Computed values

* the aqueous equilibrium [MoO2(HPO4)(OH)(H2O)2]⁻ + H3PO4 ⇌ [MoO2(H2PO4)2(OH)(H2O)]⁻ + H2O, ligand, in any protonation state: phosphate: ωB97M-V/SMD//B3LYP-D4 with 12 explicit outer waters plus a DLPNO-CCSD(T) correction found without them (remark: not checked against measurements, and ωB97M-V/SMD's mean absolute error on binding constants is 1.8 log units) log K at 25 °C 1.3
* an isolated pair of neutral B and N atoms, lowest electronic state found, relative to the separate atoms: scalar-relativistic PBE0 (remark: not checked against measurements) interaction energy at a separation of 0.6 Å 66.15 eV, interaction energy at a separation of 0.7 Å 35.14 eV, interaction energy at a separation of 0.8 Å 16.43 eV, interaction energy at a separation of 0.9 Å 5.705 eV, interaction energy at a separation of 1 Å -0.174 eV, interaction energy at a separation of 1.1 Å -3.054 eV
* lone Au adatom on Au(111) strained biaxially by +1.5%: transition-state theory on PBEsol with r2SCAN+rVV10's prefactor (remark: not checked against measurements; only a scale, as the barrier is under 3 kT) Γ_hop per path in the easiest direction at 400 °C 1.1e+11 s⁻¹
* the reaction cyclo[CCHCHCHCH]* + O* → cyclo[CCCHCHCH]* + OH* on Mo(110): harmonic transition-state theory on r2SCAN+rVV10//rev-vdW-DF2 (remark: the same calculation in rev-vdW-DF2 missed its lab check on barriers) log10 of the site-normalized forward rate constant in s⁻¹ at unit coverages, 200 °C 1.1, log10 of the site-normalized forward rate constant in s⁻¹ at unit coverages, 300 °C 3.2, log10 of the site-normalized forward rate constant in s⁻¹ at unit coverages, 400 °C 4.7, log10(k_rev/s⁻¹) at 300 °C, per site at unit coverages 8.1
* AlN(10-10) fully covered with Al-NH2 and N-H groups (one NH2 per top Al, one H per top N), F atom (in F5W; bonded to W; accepting 2 H bonds from N; one of 4 alike) of the adsorbed product of the step N-H* + WF6 → N-WF5* + HF, at a coverage of 1.08/nm²: PBEsol ΔSCF on r2SCAN+rVV10 geometries (remark: its lab check passed, but had no case like this; the product may have lower forms) E_B(F 1s) (adsorbate-free surface E_vac = 0, calibrated to one experimental line) 688.68 eV
* the reaction Al(acac)I2* → AlI2* + acac* on Al/Sc-terminated Al3Sc(111), acac: acetylacetonate: harmonic transition-state theory on rev-vdW-DF2 (remark: this method missed its lab check on barriers) log₁₀ of the forward rate constant k_f (s⁻¹) at 200 °C 6.4, log₁₀ of the forward rate constant k_f (s⁻¹) at 300 °C 7.7, log₁₀ of the forward rate constant k_f (s⁻¹) at 400 °C 8.7, log10(k_rev/s⁻¹) at 300 °C, per site at unit coverages 10.2, log10 of the probability of reaction per surface impingement from the gas at 300 °C 0.0
* amorphous InGaZnO4 of low density (4.75 g/cm³), O atom (bonded to 1 In, 1 Ga and 1 Zn; 2.81 Å from the defect) at interstitial H (charge -1; as H on metal; nearest metals Zn at 1.6 Å, Zn at 1.7 Å, Ga at 3.7 Å, In at 3.8 Å and Zn at 3.9 Å): r2SCAN (remark: not checked against measurements; a learned potential made the glass; usually not the lowest form at this charge; includes a lasting rearrangement of the glass; without the cell's charged background, about 0.2 eV higher per unit of positive charge; with the core hole its sign may differ) initial-state oxygen 1s core-electron binding energy minus its mean value in the film without defects -0.19 eV, O 1s BE shift (initial state only, same atom, defective minus pristine) -0.27 eV
* zinc-blende ZnSe (space group F-43m), interstitial H, in the lowest form on its migration path: r2SCAN (remark: not checked against measurements) minimum principal component of the elastic dipole tensor, charge state +1, Fermi level at the valence band maximum (positive for expansion) 5.4 eV, elastic dipole P_mid (intermediate eigenvalue, positive for outward expansion of the crystal), charge +1, E_F = VBM 5.4 eV, largest elastic dipole eigenvalue at charge +1, Fermi energy at the valence-band maximum (positive if the lattice expands) 7.8 eV
* H3PO4-assisted hydrolysis of the Si–N bond in the silicon nitride cluster model Si(NH2)(OH)2-NH2 in aqueous solution, 3 extra explicit H2O, [etchant] = 1 M, associative pathway: ωB97M-V/SMD//B3LYP-D4 (remark: this method missed its lab check; ωB97M-V's Si-N barriers are far below those from measured etch rates) gas-phase electronic energy component of the Gibbs free energy of activation at 25 °C -28.2 kJ mol⁻¹, ΔΔG‡_solv (continuum model, 25 °C) 72.1 kJ mol⁻¹, zero-point energy contribution to the Gibbs free energy of activation at 25 °C -11.8 kJ mol⁻¹, thermal enthalpy term in the activation free energy at 25 °C 1.0 kJ mol⁻¹, −TΔ‡S (25 °C) -2.6 kJ mol⁻¹
* surface reaction chain-C6(ads) → CCCCC(ads) + C(ads) on Ru(0001), chain-C6: a chain of bare carbon atoms: harmonic transition-state theory on optB88-vdW//rev-vdW-DF2 (remark: the same calculation in rev-vdW-DF2 missed its lab check on barriers) log₁₀ of the forward rate constant k_f (s⁻¹) at 200 °C 1.0, log₁₀ of the forward rate constant k_f (s⁻¹) at 300 °C 3.0, log₁₀ of the forward rate constant k_f (s⁻¹) at 400 °C 4.4, log10(k_rev/s⁻¹) at 300 °C, per site at unit coverages -0.8
* gas-phase reaction SbH2(NCO) → SbH + HNCO: ωB97M(2)//PBE0-D3(BJ) (remark: not checked against measurements) reaction enthalpy change, ΔH_rxn (298 K) 111.7 kJ mol⁻¹
* AlCl(a) → Al(a) + Cl(a) dissociation step on the Ir(111) facet: RPBE//rev-vdW-DF2 barrier height from the adsorbed reactant to the transition state 1.66 eV, TS energy vs. gas-phase reactant -1.44 eV
* hydrogenated amorphous silicon nitride (a-SiN:H, 20 at.% H, Si44N62H26 supercell), reaction Si-N + NH3 → Si-NH2 + H-N of one molecule with one Si-N bond, representative scissile bond of 1.72 Å, attacked Si center 4-fold coordinated by N, departing N 3-fold by Si, angled 123° and 147° from that bond: PBE0-D3(BJ) on r2SCAN+rVV10 geometries (remark: not checked against measurements; the glass is a bond-switching model) initial-state energy (molecule next to the bond) referenced to the free gas and the bare glass -0.31 eV
* rearranged form of α-cristobalite SiO2(101) with NH2, after replacing 4.9 NH2 per nm² by Cl, reaction NH2(surface) + 1/2 Cl2(g) → Cl(surface) + 1/2 N2(g) + H2(g), 1.63 nm² surface cell: HSE06//r2SCAN+rVV10 (remark: not checked against measurements; the surface is metastable, as it has a lower form) cumulative average reaction energy up to this coverage, starting from zero -0.13 eV
* monoclinic HfO2, P replacing Hf, C1-symmetric defect with net charge +1: r2SCAN average distance between the defect P atom and 4 neighboring O atoms 1.562 Å, net spin magnetic moment 0 μ_B
* SiHF(a) → SiF(a) + H(a) on the Rh(211) facet: harmonic transition-state theory on r2SCAN+rVV10//rev-vdW-DF2 (remark: the same calculation in rev-vdW-DF2 missed its lab check on barriers; the slab's lower magnetic state isn't used) log₁₀ of the forward rate constant k_f (s⁻¹) at 200 °C 11.4, log₁₀ of the forward rate constant k_f (s⁻¹) at 300 °C 11.7, log₁₀ of the forward rate constant k_f (s⁻¹) at 400 °C 11.8, log10(k_rev/s⁻¹) at 300 °C, per site at unit coverages 1.0
* gas-phase reaction BCl2I → BCl2 + I: a collision-limit estimate on ωB97M-V//PBE0-D3(BJ) (remark: not checked against measurements) upper bound on log10(k∞/s⁻¹) at 200 °C -19.5, upper bound on log10(k∞/s⁻¹) at 300 °C -13.2, upper bound on log10(k∞/s⁻¹) at 400 °C -8.8
* amorphous Al2O3 with 7.2 OH per nm², bis(ethylbenzene)molybdenum adsorbed on a full inhibitor layer of ethanol (bound by EtOH + OH* → C2H5O* + H2O; 5.4 per nm²), 1.11 nm² cell, gas at 10 Pa: transition-state theory on rev-vdW-DF2//r2SCAN+rVV10 (remark: not checked against measurements; crowded by its periodic images; one patch of a glass that a learned potential made; the slab has a lower form; with estimated vibrations) log10(θ) at adsorption-desorption equilibrium for the intact molecule, 250 °C, reactions ignored -9.1
* AlMe2(OiPr) adsorbed on fluorinated β-Ga2O3(010), with 2.9 terminal F and 8.7 bridging F per nm², undissociated, 0.73 molecules/nm²: RPBE-D3//r2SCAN+rVV10 (remark: not checked against measurements; counts from the monomer, though the vapour can be largely dimers; the surface is metastable, as it has a lower form; at best metastable, as a reacted form is lower in r2SCAN+rVV10; a bond of the surface opens) adsorption energy (negative if bound) -2.44 eV
* amorphous In-Ga-Zn oxide (In:Ga:Zn = 3:1:2), In atom (neighbours O at 2.14, 2.15, 2.20, 2.25 and 2.26 Å; H at 1.78 Å; nearest metal Zn at 3.00 Å; 1.78 Å from the defect) at interstitial H (charge -1; as H on metal; nearest metals In at 1.8 Å, Ga at 2.2 Å, Zn at 2.3 Å, In at 3.1 Å and In at 3.3 Å): LAK ΔSCF on r2SCAN geometries (remark: not checked against measurements; a learned potential made the glass; usually not the lowest form at this charge; without the cell's charged background, about 0.2 eV higher per unit of positive charge) In 3d chemical shift in binding energy, referenced to the average of all In sites in the defect-free film -0.46 eV
* baddeleyite (ZrO2), native Zr interstitial, charge -1, spin 1/2, about C1 symmetry, nucleus: Zr with 6 O at 2.13 to 2.48 Å and 2 Zr at 2.63 to 2.67 Å, part of the defect, 2.67 Å from the atom with the most spin: PBEsol on HSE06 geometries (remark: hardly checked against measurements for such a metal; the orbital term is left out, and may be large; the isotropic part lacks core polarization) axial hyperfine parameter b of ⁹¹Zr (defined by A∥ = a + 2b) -23.9 MHz
* gas-phase dissociative electron attachment e⁻ + SiH3(OtBu) → SiH2(OtBu)⁻ + H: r2SCAN-D4//ωB97X-D3(BJ) (remark: not checked against measurements) thermochemical onset at 0 K 2.62 eV
* HCHO adsorbed on single-layer MoS2 without a substrate, undissociated, 0.72 molecules/nm²: r2SCAN+rVV10 net Bader charge of the adsorbate -0.02 e, vacuum level shift upon adsorption -0.04 eV
* Cu (space group Fm-3m), open step edge parallel to [11-2] between (111) terraces, unreconstructed, monatomic step, from vicinal (132), terrace width 5.0 Å: LDA on rescaled PBEsol geometries (remark: such dipoles came out smaller than the few measured ones) step dipole moment per repeat unit (positive when it reduces the work function) 0.244 D
* diamond (C), substitutional Ga impurity, defects of charge -1 at 1 × 10²⁰ cm⁻³, no scattering by free electrons or holes: r2SCAN + T-matrix and Boltzmann transport (remark: this method missed its lab check on dopants that give free carriers) phonon thermal conductivity k_ph at 300 K for a Casimir length of 20 nm 62.6 W/mK, phonon thermal conductivity k_ph at 300 K for a Casimir length of 100 nm 167 W/mK, phonon thermal conductivity k_ph at 300 K for a Casimir length of 1000 nm 314 W/mK
* gas-phase EI fragmentation pathway SbHF2 + e⁻ → SbHF + F⁺ + 2e⁻: r2SCAN-D4//ωB97X-D3(BJ) (remark: not checked against measurements) thermochemical onset at 0 K 22.15 eV
* the gas-phase dissociative ionization e⁻ + CH2=CMeCOOMe → CH3OCO + CH3CCH2⁺ + 2 e⁻, parent molecule: methyl methacrylate: CCSD(T)//ωB97X-D3(BJ) thermochemical onset at 0 K 11.95 eV
* gas-phase EI fragmentation pathway SiHBr + e⁻ → SiH + Br⁺ + 2e⁻: ωB97M-V//ωB97X-D3(BJ) (remark: not checked against measurements) thermochemical onset at 0 K 15.46 eV
* gaseous CBr3⁻, singlet, anion of: tribromomethyl radical: ωB97X-D3(BJ) zero-point energy 0.124 eV
* LuIr2 (space group Fd-3m), after r2SCAN structural relaxation: HSE06 + Boltzmann transport with a constant mean free path (remark: the same calculation in r2SCAN missed its lab check; the mean Hall coefficient's sign depends on the scattering that is assumed) 295 K ordinary Hall coeff. (low field, − for electrons, + for holes) 4.49 ×10⁻¹⁰ m³/C
* vapor-phase conversion of Ga(CH3)3 and CH3 into Ga(CH2)(CH3)2 and CH4 by an abstraction mechanism: ωB97X-D3(BJ) Hirshfeld charge of Ga in the first product 0.49 e, r(C–H) for the bond formed in the second product 1.10 Å, Mayer bond index for the C-H bond formed in the second product 1.00, charge on the carbon centre in the second product by Hirshfeld partitioning -0.17 e
* gaseous ScMe⁻, doublet, anion of: methylscandium: ωB97X-D3(BJ) r(Sc-C) 2.289 Å